[optPBE-vdW] NiPtBi2O8 in P2/m: spin polarisation near the Fermi level = -5.87 %, largest spin moment on one atom = 0.797 μB
[PBEsol] Heusler NbCo2Al in Fm-3m (remark: doubtful): spin polarisation near the Fermi level = 41.46 %
[optPBE-vdW] tetragonal intermetallic Zr2TaMn3 in P4/mmm, uniaxial [001] strain of +1.6%, laterally clamped (remark: doubtful): spin polarisation near the Fermi level = -40.50 %, energy relative to the unstrained cell = 0.729 meV/atom, uniaxial stress, positive in tension = 4.640 GPa
[r²SCAN] tetragonal barium ruthenium lead sulfide (Ba2RuPbS6) in P4/mmm, 1 GPa (remark: doubtful): spin polarisation near the Fermi level = -51.32 %
[v2-sregTM] GaCoF6 in R-3: spin polarisation near the Fermi level = -99.99 %, largest spin moment on one atom = 3.194 μB
[PBEsol] PrAuAl3 in I4mm: spin polarisation near the Fermi level = 82.12 %, largest spin moment on one atom = 2.073 μB
[r2SCAN+D3(BJ)] monoclinic tin vanadium sulfide (SnV2S6) in C2/m, FM state: spin polarisation near the Fermi level = 72.87 %, largest spin moment on one atom = 1.166 μB
[MS2] cubic cesium potassium vanadium bromide (Cs2KVBr6) in Fm-3m, FM state: spin polarisation near the Fermi level = 99.95 %, largest spin moment on one atom = 1.870 μB
[HSE06] tetragonal intermetallic ErZrBi in P4/nmm, 4.5 GPa: spin polarisation near the Fermi level = -74.69 %, largest spin moment on one atom = 2.284 μB
[r²SCAN] trigonal MoReS3Se in P3m1, 6 GPa: spin polarisation near the Fermi level = 28.49 %, largest spin moment on one atom = 0.581 μB
[r²SCAN] tetragonal Cs2VBr4I2 in I4/mmm: spin polarisation near the Fermi level = 85.35 %, largest spin moment on one atom = 1.291 μB
[SOGGA] tetragonal Eu2Rh2Al8SiGe3 in I4mm, 16 GPa (remark: doubtful): spin polarisation near the Fermi level = 62.26 %